First-principles data

formula	system	functional	remark	⁶⁷Zn quadrupolar coupling constant C_Q [MHz]
melt-quenched amorphous InGaZnO4 (quench rate 3 K/ps)	Zn atom (bonded to 5 O at 1.99 to 2.19 Å), defect-free, quenched sample 8	LAK on r²SCAN geometries	such values missed their lab check; a learned potential made the glass	-16.8